First-principles data

* lonsdaleite (C), (10-10) slab, 4.4 Å film, hydrogen-capped: revPBE electron affinity χ 0.99 eV
* GaTeCl (Pnnm), isolated sheet, 2 layers: PBE+D4 electron affinity χ 4.32 eV
* BeMgO2 (11-20) surface (P3m1), 9.1 Å film: r2SCAN electron affinity χ 1.50 eV
* GaAl2AsSb2 (11-20) surface (P3m1), 8.6 Å film: PBEsol electron affinity χ 4.12 eV
* 4H-GaSe, isolated sheet, 2 layers: rev-vdW-DF2 electron affinity χ 4.32 eV [experiment: GaSe (phase not stated): electron affinity = 3.35 eV]
* YSc2In2N5 (110) surface (I4mm), 9.4 Å film: PBE electron affinity χ 3.45 eV
* Al2NP (11-20) surface (P3m1), 8.7 Å film: BLYP electron affinity χ 3.62 eV
* CsCl-type CsH (110) surface (Pm-3m), 13.6 Å film: HSEsol electron affinity χ 0.75 eV
* MgZn2Te3 (100) surface (Imm2), 10.9 Å film: WC electron affinity χ 3.45 eV
* layered hexagonal AlN (10-10) surface, 14.3 Å film: r2SCAN+rVV10 electron affinity χ 2.67 eV [experiment: AlN (wurtzite, P63mc): electron affinity = 1.9 eV (298 K)]
* ordered Sn0.25Si0.25Ge0.5 (11-20) surface (P3m1), 4.1 Å film, hydrogen-capped: PBE electron affinity χ 2.82 eV
* alpha-cristobalite GeO2 (P41212), (001) surface, 5.5 Å film: LDA electron affinity χ 5.76 eV
* MnBiSbTe4 (R3m), isolated sheet, 1 layer: r2SCAN electron affinity χ 3.92 eV
* SnGe2 (P-3m1), (11-20) surface, 8.6 Å film, hydrogen-capped: PBE electron affinity χ 3.87 eV
* Ga3PAsSb (P3m1), (11-20) surface, 8.1 Å film: PBEsol+D3 electron affinity χ 3.94 eV
* In2GaSbAs2 (11-20) surface (P3m1), 8.6 Å film: PW91 electron affinity χ 3.81 eV